When CuSnO3 (space group P-1, #2) is calculated with r2SCAN+rVV10, the formation energy is -1.4 eV per atom. We ran r2SCAN+rVV10 on AgNbS2 (space group P63/mmc) and found that its volume is 19 Å³ per atom. We ran r2SCAN on NaRh2NbO6 (space group P63/m, #176) and found that its volume is 11 Å³ per atom. When BeAlON (space group P63mc, #186) is calculated with r2SCAN, the bulk modulus is 243 GPa.